Simulation summary

Compound, Space group, System, Functional, Remark, Result
clean NiSi(010) slab (Miller indices referred to the Pnma cell with b shortest), -, surface Ni atom (bonded to 6 Si; 2.0 Å below the surface's top heavy atom; one of 4 alike), r2SCAN+rVV10, "the thin slab distorts; the surface is metastable, as it has a lower form", minimum Ni–Si bond length 2.22 Å; largest bonded Ni–Si distance 2.58 Å
rutile cell of 16 TiO2 formula units with 2 Ti replaced with Dy and 1 O atom removed, -, "lowest-energy arrangement identified, zero stress, space group P1, ideal rutile cell setting with a ≤ b", DFT (PBEsol), "not checked against measurements; the rutile cell is partly reconstructed; the rutile cell can't hold a distortion that may lower it; the cell is polar, so this may be a frozen ferroelectric's response; undoped rutile TiO2 comes out much too soft; includes local shifts around the defects", ionic dipole moment per unit volume from formal charges 13.1 μC/cm²
wurtzite Al0.67Sc0.33N alloyed with In at 8.33% of the cation sites, -, "zero stress, one Al28Sc16In4N48 SQS supercell, best unconstrained minimum-energy path found for switching 48 f.u.", DFT (r2SCAN), not checked against measurements, polarisation switching barrier 65.5 meV per formula unit
orthorhombic calcium silicide (CaSi), No. 63, "randomly distributed Si vacancies, 6.2 defects per 100 lattice sites, i.e. 12% of the Si sublattice", DFT (PBEsol), -, "rms displacement u_rms of atoms from their lattice sites 0.10 Å; largest principal strain against the perfect crystal at equal volume (in any cell, uncertain by up to 2 points) 3.0 %"
R-type (AbA BcB) heterobilayer of WSSe atop WSe2 (Se-W-S with Se at the interface), -, "stacking listed bottom to top, anions in uppercase, layers strained to a common in-plane lattice constant", rev-vdW-DF2 with spin-orbit coupling, not checked against measurements, "K-point valence band edge referenced to the upper vacuum level -5.821 eV; layer-resolved VBM weight (layer 1, numbered bottom to top) 1 %; layer-resolved VBM weight (layer 2, numbered bottom to top) 99 %; E_C − E_vac,top at 0.55 of the Γ→K path -4.683 eV; layer 1 character of the conduction-band minimum (bottom layer = 1) 75 %; layer 2 character of the conduction-band minimum (bottom layer = 1) 25 %"
chlorine-passivated germanium (111) surface, -, "reaction GeH2(g) + Cl* → GeH2Cl* (insertion in a surface bond) at a surface Ge atom, lateral cell area of 1.25 nm²", RPBE//r2SCAN+rVV10, not checked against measurements; other bonds change too, "pre-reaction adsorption energy, negative when bound -0.20 eV; reaction energy with the separated reactants as the zero of energy, to the product -1.57 eV"
amorphous In-Ga-Zn oxide (In:Ga:Zn = 1:3:6), -, "Zn atom (bonded to 4 O; 3.95 Å from the defect) at interstitial H (charge -1; as a hydroxyl; nearest metals Ga at 2.4 Å, Zn at 2.6 Å, In at 2.7 Å, In at 2.7 Å and Zn at 3.0 Å)", DFT (r2SCAN), "such values missed their lab check; a learned potential made the glass; metals trap two of the electrons, and in HSE06 such forms are almost never as stable as charge +1", QCC C_Q for Zn-67 15.0 MHz; electric field gradient asymmetry parameter 0.83
reduced-density amorphous InGaZnO4 (ρ = 4.75 g cm⁻³), -, "In atom (neighbours O at 2.09, 2.09, 2.14, 2.19 and 2.27 Å; nearest metal Zn at 2.90 Å; 4.08 Å from the defect) at an O vacancy holding one H (charge 0; as H on metal; the missing O was bonded to 2 In and 1 Ga; nearest metals Ga at 1.7 Å, In at 1.9 Å, Ga at 3.3 Å, In at 3.4 Å and Zn at 3.7 Å)", LAK on r2SCAN geometries, a learned potential made the glass; this form is never the stable one in HSE06, s-orbital spin population in the atom's PAW sphere 0.008 electrons; atomic p spin population (PAW sphere) 0.006 electrons; local d spin magnetization in the PAW sphere 0.002 electrons